First-principles data

Crystal  Space group  System  Method  Remark  Result
CsAuHgO2  Cmme  -  DFT (PBEsol)  doubtful  direction-averaged hole mass mh (harmonic mean) 2.069 m_e
AuScO2  R-3m  in the unit cell of AgScO2  DFT (PBEsol)  -  direction-averaged hole mass mh (harmonic mean) 0.352 m_e; isotropic shear modulus μ (Hill approximation) 46.37 GPa; E_Hill 126.0 GPa; single-crystal elastic constant C11 211.0 GPa; single-crystal elastic constant C12 77.87 GPa
CaMgGe  P-62m  +0.8% [0001] uniaxial strain  PBE0  doubtful: the run may have ended in a false, metastable or unconverged electronic or spin state  optical absorption threshold at 10 per micron 1.757 eV; spectral reflectance at 589 nm 59.16 %; refractive index n (λ = 589 nm) 5.893; optical extinction coefficient at a wavelength of 589 nm 3.194; refractive index n (λ = 193 nm) 0.992; optical extinction coefficient at a wavelength of 193 nm 1.942
enstatite (magnesium metasilicate)  -  +1.5% shear, axes [010] and [001]  DFT (PBEsol)  -  mean nearest-neighbour distance 1.699 Å; shortest Si nearest-neighbour distance 1.596 Å; distance from Si to its farthest first-shell neighbor 1.690 Å
Nd3GeN  Pm-3m  -  DFT-LDA  -  net spin moment 2.13 μB per atom
Sr3As2  R-3c  -  PET-OMat-S (machine-learned potential)  -  isotropic shear modulus μ (Hill approximation) 14.33 GPa; E_Hill 37.14 GPa; energy difference ΔE with respect to the P-3m1 phase 6.13 meV per atom; Poisson's ratio (Hill) 0.296; polycrystalline longitudinal elastic wave velocity vl 3.688 km/s; transverse sound velocity vt of the polycrystalline aggregate 1.986 km/s
Fe8Co4SnGe3  P-43m  -  DFT (PBEsol)  -  softest optical mode frequency at q = 0 (negative if unstable) 106.9 cm^-1
Mg2AgH5  Cmcm  -  optB88-vdW  doubtful: it includes the strain energy of another functional's geometry  formation energy -0.05 eV/atom
KNiO6I  P312  -1.2% [0001] uniaxial strain  DFT (PBEsol)  -  volume per atom 14.2 Å³/atom
Pd5Zn4Al  P4/mmm  -  r2SCAN meta-GGA  -  formation energy -0.65 eV/atom
Ir2Ga2Ge  P-3m1  -  MACE-MPA-0 (machine-learned potential)  doubtful: it relaxed to a cell whose proportions differ from the given one's by over 8%  formation energy -0.35 eV/atom
Ti2GeN  P63/mmc  -  LAK  -  density of states N(E) averaged over approximately EF ± 0.2 eV 0.484 states/eV per atom
K2TiN2  P-3m1  -  GAM  -  density of states N(E) averaged over approximately EF ± 0.2 eV 0.483 states/eV per atom; isotropic shear modulus μ (Hill approximation) 17.61 GPa; E_Hill 46.33 GPa; single-crystal elastic constant C11 125.3 GPa; single-crystal elastic constant C12 43.05 GPa; single-crystal elastic constant C13 6.19 GPa
Hg3GeO4  P1  +0.75% biaxial strain in the (100) plane  rev-vdW-DF2  -  CBM effective mass 0.61 m_e
Cs4Pd2Te3Se  C2/m  ordering with Cm symmetry, 0% of pairs unlike  DFT (PBEsol)  -  formation energy -0.84 eV/atom
GdNi2P2  I4/mmm  -0.8% [100] uniaxial strain  MACE-MPA-0 (machine-learned potential)  -  E_strain 0.645 meV per atom; uniaxial normal stress (compression negative) -1.798 GPa